{"compound": "amorphous phase of InGaZnO4 (270 K/ps quench)", "system": "Ga atom (neighbours O at 1.81, 1.82, 1.82 and 1.92 Å; nearest metal Zn at 2.89 Å; 2.36 Å from the defect) at interstitial H (charge +1; as a hydroxyl; nearest metals Ga at 2.4 Å, Zn at 2.6 Å, Ga at 2.6 Å, In at 2.7 Å and In at 2.7 Å)", "method": "r2SCAN meta-GGA", "remark": "not checked against measurements; a learned potential made the glass; without the cell's charged background, about 0.2 eV higher per unit of positive charge; with the core hole its sign may differ", "Ga 1s XPS binding energy shift (initial-state approximation) referenced to the mean of all Ga sites in the defect-free film [eV]": 0.18, "ΔE_B(Ga 1s, initial state) with respect to the same site in the defect-free cell [eV]": 0.46}